Simulation summary

| Crystal | Symmetry | System | Method | Work function Φ [eV] |
|---|---|---|---|---|
| TiNbMnRu | F-43m | (110) surface, 8.6 Å film | DFT-PBEsol | 4.59 |
| (100)-oriented Rh₃In surface | Pmmn, #59 | d_slab = 9.0 Å | DFT-PBEsol | 4.86 |
| (100)-oriented Gd₂Pd₂In surface | P4/mbm, #127 | d_slab = 3.8 Å | PBEsol+SOC | 2.96 |
| BaIn3Bi2 | C2/m | (001) surface, 7.9 Å film | v2-sregTM | 2.93 |